formula	functional	remark	upper-limit estimate of log10(k_∞ / s⁻¹) at T = 200 °C	upper-limit estimate of log10(k_∞ / s⁻¹) at T = 300 °C	upper-limit estimate of log10(k_∞ / s⁻¹) at T = 400 °C
gas-phase reaction SI → S + I	a collision-limit estimate on CCSD(T)//PBE0-D3(BJ)	not checked against measurements; spin-orbit coupling is treated only roughly	-7.6	-3.7	-0.9
gas-phase reaction BH2Me → BH2 + Me	a collision-limit estimate on CCSD(T)//PBE0-D3(BJ)	not checked against measurements	-30.5	-22.1	-16.2